Within r2SCAN, the As_{N}–Be_{Ga} center in gallium(III) nitride (q = -1) (remark: such values missed their lab check, which had only other elements) is found to have an initial-state Ga 2p binding-energy shift from the perfect crystal (mean over 3 atoms 2.9 Å from the defect's centre) of -0.38 eV, an initial-state Ga 2p binding-energy shift from the perfect crystal (one atom 3.0 Å from the defect's centre) of -0.29 eV, an initial-state Ga 2p binding-energy shift from the perfect crystal (mean over 3 atoms 3.2 Å from the defect's centre) of -0.37 eV, an initial-state Ga 2p binding-energy shift from the perfect crystal (mean over 2 atoms 3.6 Å from the defect's centre) of -0.46 eV and an initial-state Ga 2p binding-energy shift from the perfect crystal (mean over 2 atoms 3.8 Å from the defect's centre) of -0.48 eV.
Within r2SCAN, the Ga_{As}–V_{As} center in gallium(III) arsenide (q = -1) (remark: such values missed their lab check, which had only other elements; one k-point can split like atoms by about 0.3 eV) is found to have an initial-state Ga 2p binding-energy shift from the perfect crystal (one atom 3.8 Å from the defect's centre) of 0.26 eV and an initial-state Ga 2p binding-energy shift from the perfect crystal (one atom 4.1 Å from the defect's centre) of -0.75 eV.